Q: What does DFT-r2SCAN give for the SnS-type monolayer PbGeS₂ with Ge and S in the upper half and Pb and S in the lower half (relaxed from a polar start) (remark: not checked against measurements)?
A: The lattice constant along the armchair (AC) axis is 4.439 Å, the unit-cell length along the zig-zag direction is 3.890 Å, the thickness between the outermost atomic planes is 2.75 Å, the polar displacement of the metal atoms along the armchair direction is 0.470 Å, the 2D polarisation P∥ parallel to the layer is 356 pC/m and the electric potential of the vacuum above relative to the vacuum below is -1.359 V.